DFT results

At the GGA-PBEsol level, chalcopyrite CuAlSe2 shows a computed bandgap energy of 0.95 eV. As measured, CuAlSe2 (I-42d) has a band gap of 2.7 eV (chalcopyrite, direct).